First-principles data

Rh$_2$Pd$_3$, (0001) film, ~11 Å thick ({111} of the parent cubic lattice), outermost Rh replaced by Cu by HISS → electronic density of states near the Fermi level (within about 0.2 eV) 0.759 states/eV per atom
LaAu$_2$, (110) film, approximately 8 Å thick, with Cu on the outermost Au sites by BEEF-vdW → computed E$_g$ 0.00 eV
YbGa [Pm$\bar{3}$m], (110) face, 7.5 Å slab by r²SCAN (remark: doubtful: two programs disagree under PBEsol) → electronic density of states near the Fermi level (within about 0.2 eV) 0.590 states/eV per atom
Nb6CN2, (10-10) film, about 9 Å thick (on the ordered crystal's own axes) by optPBE-vdW → WF 3.91 eV
TaAg$_2$Cu [P4/mmm] by GGA-PBEsol → cell volume per atom 15.4 Å3/atom
Nb5W2 [I4/mmm] by HSE → electronic density of states near the Fermi level (within about 0.2 eV) 0.830 states/eV per atom
TaW$_2$Mo$_3$ [P4/mmm] by r²SCAN-L → electronic density of states near the Fermi level (within about 0.4 eV) 0.492 states/eV per atom
scheelite-type BaWO$_4$ [I4$_1$/a], (001) face, 6.3 Å slab by r²SCAN → E$_{vac}$ − E$_{CBM}$ 1.99 eV
MoMn$_2$Al [Fm$\bar{3}$m], (110) face, 4.1 Å slab by PET-OMat-S (machine-learned potential) → surface energy γ 2.16 J/m^2
AsP [C2/m], sheet, layer count 1 by GGA-PBEsol → ionisation energy 5.78 eV
Ti3Au4Al [I4/mmm] by PET-OMat-S (machine-learned potential) → Voigt–Reuss–Hill shear modulus 28.67 GPa, aggregate Young's modulus Y (VRH) 80.19 GPa, elastic stiffness constant C$_{11}$ 177.4 GPa, elastic stiffness constant C$_{12}$ 83.77 GPa, elastic stiffness constant C$_{13}$ 130.7 GPa, elastic stiffness constant C$_{33}$ 145.2 GPa
WMo$_2$CrN$_4$ [P$\bar{6}$m2] by DFT-LDA → computed E$_g$ 0.00 eV